First-principles data

* SrCd3In6O12Te [R3m]: r2SCAN (remark: doubtful) static dielectric constant κ 9